MoP (space group P-6m2), Ca migration by the vacancy mechanism, on Mo's site, paired with a vacancy of Mo by r2SCAN (remark: not checked against measurements; a structure wasn't relaxed in its final electronic state) → solute–vacancy binding enthalpy at 0 K (positive when the pair is bound) 0.29 eV
Al(CH3)3* → Al(CH3)2* + CH3* over Al3Sc(111) terminated by Al and Sc, cyclopentadienyl precoverage 3.0 nm⁻², surface cell area 2.03 nm² by r2SCAN+rVV10//rev-vdW-DF2 (remark: this method puts whole depositions too far uphill; the surface itself rearranges; may include a further rebuilding of the surface) → reaction energy with each species adsorbed separately -0.48 eV
bare Mo(110), band of the antisymmetric stretch of H bonded to Mo and Si (mixed with the symmetric stretch of H bonded to Mo and Si; one mode per cell) at the reacting site after the step SiH3* → SiH2* + H* (earlier: SiH4 dissociates at its bond to H), 1.1 nm² cell by rev-vdW-DF2 (remark: not checked against measurements; the product may have lower forms) → per-cell infrared absorption intensity for light polarized normal to the surface 0.9 km/mol
the gas-phase dissociation ScH(NMe2)2 → ScH(NMe2) + NMe2 by CCSD(T)//ωB97X-D3(BJ) (remark: not checked against measurements) → bond dissociation energy at 0 K 4.04 eV
β-Si3N4 (0001) with surface densities of 6.0 nm⁻² for OH and 6.0 nm⁻² for NH, Ta atom (in C10H31N5Ta, which has no bond to the surface; bonded to 5 N) of reacted Ta(NMe2)5 (turned into C10H31N5Ta (with H from the slab, with no bond to the surface)), coverage = 0.67/nm2 by r2SCAN ΔSCF on r2SCAN+rVV10 geometries (remark: not checked against measurements; the surface is metastable, as it has a lower form; other products may be lower; less sure for a transition metal in a compound) → Ta 4f7/2 CLS relative to Ta with 5 N neighbors in gaseous Ta(N(CH3)2)5 1.59 eV, initial-state part of the Ta 4f7/2 shift (relative to Ta bonded to 5 N in gaseous Ta(NMe2)5) 2.18 eV, final-state (screening) part of the Ta 4f7/2 shift (relative to Ta bonded to 5 N in gaseous Ta(NMe2)5) -0.59 eV
Si-Si bond oxidation of SiH3-SiH3 (silicon cluster model) by HO2⁻ in aqueous solution, stepwise oxidative pathway, 1 M etchant, 4 added explicit waters by DLPNO-CCSD(T)/CBS//B3LYP-D4 plus ωB97M-V/SMD solvation (remark: this method missed its lab check; the change with temperature is unreliable) → log10 k (Eyring, per bond, k in s⁻¹, 80 °C, 1 M etchant) 4.4
amorphous InGaZnO4 of low density (5.53 g/cm³), O atom (neighbours Ga at 1.85 Å (which has 5 O), In at 2.10 Å (4 O), In at 2.11 Å (5 O); 2.75 Å from the defect) at an O vacancy holding one H (charge 0; as H on metal; the missing O was bonded to 2 In and 1 Ga; nearest metals In at 1.7 Å, In at 2.1 Å, Ga at 2.9 Å, Zn at 3.0 Å and Ga at 3.1 Å) by r2SCAN (remark: a learned potential made the glass; it may ionize in a larger cell; this form is never the stable one in HSE06) → s-orbital spin population in the atom's PAW sphere 0.006 electrons, p-electron spin moment of the atom within its PAW sphere 0.054 electrons
Pt/Ag(100), single adatom at a close-packed step by r2SCAN+rVV10 (remark: the adatom is metastable, as it's lower once it enters or rearranges the surface) → minimum Ag distance at the step's foot 2.65 Å, adatom Bader charge at the step's foot -0.50 e, magnitude of the Hirshfeld spin moment at the step's foot 0.00 Bohr magnetons